Task: estimate the r²SCAN result for Sr2MnCu2O5 (space group No. 65).
Answer: net magnetization 0.00 μB per atom

Q: What does LDA give for In3AsSb2 (space group No. 139) (remark: doubtful: the k-mesh, or the interpolation on it, may be too coarse)?
A: The density of states within about 0.2 eV of the Fermi energy is 0.600 states/eV per atom.

Q: What does SevenNet-l3i5 (machine-learned potential) give for In6ClBr5 (space group No. 12) (remark: without LO-TO splitting)?
A: The maximum zone-center phonon frequency (no LO-TO splitting) is 80 cm^-1.

Q: What does GFN1-xTB (tight binding) give for In6AlP7 (space group I-4m2)?
A: The V/N is 25.7 A^3/atom.

Task: estimate the PBE+rVV10L result for Cd5PbSe6 (space group No. 164).
Answer: computed band gap 0.00 eV

Q: What does SevenNet-0 (machine-learned potential) give for YGaO3 (space group R-3c)?
A: The E_form is -2.68 eV per atom.

Q: What does MACE-MPA-0 (machine-learned potential) give for NiO (space group No. 225) (-2% equibiaxial strain in (001)) (remark: not the ground state)?
A: The E(ε) − E(0) is 9.723 meV atom⁻¹ and the ⟨σ∥⟩ (tension positive) is -8.367 GPa.

Q: What does LAK give for a sheet of PbO (uniaxial ε = +2% along the shortest lattice translation) (remark: doubtful: the cell isn't fully relaxed)?
A: The EA is 1.79 eV.

Q: What does GGA-PBEsol give for ordered Zr0.75Hf0.25O2 (space group No. 115) (+2.25% equibiaxial strain in (001)) (remark: without LO-TO splitting)?
A: The maximum zone-center phonon frequency (no LO-TO splitting) is 634 cm^-1.

Q: What does GGA-PBEsol give for 2H-InAs?
A: The lowest q = 0 optical phonon frequency ν_opt (minus sign if imaginary) is 38.09 cm^-1.

Q: What does HSE06@PBE give for ordered Sn0.2Ge0.4Si0.4 (space group No. 8) (+1.5% equibiaxial strain in (001))?
A: The computed band gap is 0.77 eV.

Q: What does PET-MAD-S 1.6+D3(BJ) (machine-learned potential) give for ordered Sn0.5Ge0.5O2 (space group No. 30) (+1.5% equibiaxial strain in (001))?
A: The V/N is 10.6 A^3/atom.